DFT-LDA run on orthorhombic CoMo2B2(100) slab in Immm, 7.9 Å thick film (remark: doubtful: the cells may differ in a second way, such as a distortion that only some of them made, so their differences needn't come from the stated change) finished: density of states within about 0.2 eV of the Fermi level = 0.717 states/eV per atom
DFT-LDA run on FeCo5Al4, (110) film, about 8 Å thick, with Ga for the outermost Al finished: density of states within about 0.2 eV of the Fermi level = 0.738 states/eV per atom, spin polarisation near the Fermi level = -13.23 %, largest spin moment on one atom = 2.688 μB
DFT (PBEsol) run on HfZrSbAs in P-6m2, (11-20) surface, 3.9 Å film finished: density of states within about 0.2 eV of the Fermi level = 0.598 states/eV per atom
HSE06 hybrid DFT run on V2NiSi2 in C2/m finished: density of states within about 0.2 eV of the Fermi level = 0.270 states/eV per atom
DFT-LDA run on Au2SnSb in R-3m, (10-10) surface, 11.7 Å film (remark: doubtful) finished: density of states within about 0.2 eV of the Fermi level = 0.392 states/eV per atom
optB88-vdW run on cubic In2Ir(110) slab in Fm-3m, 11.2 Å thick film (remark: doubtful) finished: density of states within about 0.2 eV of the Fermi level = 0.460 states/eV per atom
DFT-LDA run on orthorhombic Ga3NAsSb in Imm2 finished: density of states within about 0.2 eV of the Fermi level = 0.192 states/eV per atom
HSE06 hybrid DFT run on L10 IrTa(110) slab, 8.1 Å thick film finished: density of states within about 0.2 eV of the Fermi level = 0.633 states/eV per atom